DFT results

InGa2Al3N6 (space group Cm), under biaxial strain of +1.2% in the (010) plane
functional: DFT-PBE
remark: doubtful
hole mass (harmonic mean over directions): 0.640 m_e

RbBr (space group Fm-3m), in the KBr lattice
functional: GLLB-SC
hole mass (harmonic mean over directions): 1.440 m_e

TiSnS4 (space group P-3m1)
functional: PBE+D3(BJ)
remark: doubtful: the gap is so narrow that the bands may be inverted
hole mass (harmonic mean over directions): 0.679 m_e

Sn2GeSiO8 (space group Pm)
functional: DFT-PBE
hole mass (harmonic mean over directions): 1.623 m_e

wurtzite CdTe
functional: PBE+D4
hole mass (harmonic mean over directions): 0.175 m_e
expt.: CdTe (zincblende, F-43m): hole mass 0.66 m_e (77 K)

Sc2SeTe2, nanosheet, uniaxial strain εyy = +1.2%, y in-plane and ⊥ shortest lattice vector
functional: DFT-PBE
hole mass (harmonic mean over directions): 0.193 m_e
energy relative to the unstrained cell: 0.686 meV/atom
uniaxial stress, positive in tension: 0.812 N/m

ZrSiC2 (space group Cm), at 6 GPa
functional: optB86b-vdW
remark: doubtful: the gap is so narrow that the bands may be inverted
hole mass (harmonic mean over directions): 1.585 m_e

PbSnO3 (space group P4mm), in the PbTiO3 lattice
functional: DFT (LDA)
hole mass (harmonic mean over directions): 0.642 m_e

K2SbNbO6 (space group Pm)
functional: r2SCAN+rVV10
hole mass (harmonic mean over directions): 1.260 m_e

BN (space group Fmm2), +1.2% uniaxial deformation along [100]
functional: GFN1-xTB (tight binding)
remark: doubtful
hole mass (harmonic mean over directions): 1.378 m_e

ordered K0.5Cs0.5Cl0.5I0.5 (space group P4/mmm)
functional: WC
remark: doubtful
hole mass (harmonic mean over directions): 0.982 m_e

BaCaSn2O6 (space group P4/mmm)
functional: DFT-r2SCAN
remark: doubtful
hole mass (harmonic mean over directions): 1.121 m_e

orthorhombic tridymite (SiO2) (space group C2221), +4.5% uniaxial strain along [010], other dimensions held
functional: DFT-r2SCAN
hole mass (harmonic mean over directions): 2.464 m_e
energy relative to the unstrained cell: 7.603 meV/atom
uniaxial stress, positive in tension: 3.755 GPa

BiI3 (space group P-31m)
functional: PBE+D3
hole mass (harmonic mean over directions): 1.398 m_e

ordered BaZr0.5Ti0.5O3 (space group P4/mmm), under 16 GPa
functional: DFT-PBE
remark: doubtful
hole mass (harmonic mean over directions): 1.144 m_e

Sr2HfTiO6 (space group Fm-3m), +2.4% biaxial strain in the (111) plane, other dimensions held
functional: DFT-PBE
hole mass (harmonic mean over directions): 1.298 m_e
energy relative to the unstrained cell: 16.93 meV/atom
mean in-plane stress, positive in tension: 8.440 GPa